DFT results

Within HSE12s, Ni5S5O3 [Cm] (remark: doubtful: it includes the strain energy of another functional's geometry) is found to have a ΔH_mix relative to Ni5O8 (C2/m) and Ni5S8 (C2/m) of 311.4 meV atom⁻¹.